{"formula": "ZrTi3P2Se4", "sg": "Pm", "xc": "r²SCAN", "density of states within about 0.4 eV of the Fermi energy [states/eV per atom]": 0.377}
{"formula": "Mg-Pd-Al compound MgPd2Al", "sg": "Fm-3m, No. 225", "xc": "LDA", "remark": "doubtful", "mean carrier speed at the Fermi energy [10⁵ m/s]": 9.146}
{"formula": "Ca-Y-Au-Li compound CaYAu2Li2", "sg": "Cm, No. 8", "xc": "PET-MAD-S 1.6 (machine-learned potential)", "atomic volume [Å³ per atom]": 21}
{"formula": "B2O4Zn", "sg": "Cccm, No. 66", "xc": "B3LYP", "lowest ω_opt(Γ) (< 0 if imaginary) [cm⁻¹]": -113.0}
{"formula": "Zr3HfN2 (zirconium hafnium nitride)", "sg": "Amm2, No. 38", "xc": "WC", "density of states within about 0.2 eV of the Fermi energy [states/eV per atom]": 0.492}
{"formula": "Bi3S4Se2Y", "sg": "Pm, No. 6", "xc": "rVV10", "ΔE_f [eV atom⁻¹]": -0.8}
{"formula": "CoNi2Zn3", "sg": "P4/mmm", "xc": "PET-OMat-S (machine-learned potential)", "Voigt–Reuss–Hill shear modulus [GPa]": 46.46, "Hill-averaged Young's modulus [GPa]": 126.4, "c11 [GPa]": 163.3, "c12 [GPa]": 152.1, "c13 [GPa]": 136.3, "c33 [GPa]": 181.7}
{"formula": "InAl2P3 (indium aluminum phosphide)", "sg": "Pmn2_1, No. 31", "case": "lattice parameters set to InAl2As3 values", "xc": "MGGAC", "theoretical smallest valence-to-conduction band gap at the same k-point [eV]": 2.183}
{"formula": "Sc2SeTe2", "sg": "R-3m", "case": "+1.5% shear strain between [1-100] and [11-20]", "xc": "OFR2", "theoretical smallest valence-to-conduction band gap at the same k-point [eV]": 1.120}
{"formula": "AgAuCa2Se2Te4Y2", "sg": "Amm2, No. 38", "xc": "PBEsol", "ΔE_f [eV atom⁻¹]": -1.2}
{"formula": "thortveitite-type Ge2O7Sc2", "sg": "C2/m, No. 12", "experiment": "refractive index 1.847", "xc": "HSE06+BSE", "exciton binding energy (lowest direct state) [eV]": 0.958, "E_opt (first bright exciton) [eV]": 5.477, "RI at 589 nm (incl. excitons)": 1.986}
{"formula": "In2SnS (indium tin sulfide)", "sg": "I-42d, No. 122", "case": "+1.5% equibiaxial strain in (001)", "xc": "SOGGA", "atomic volume [Å³ per atom]": 30}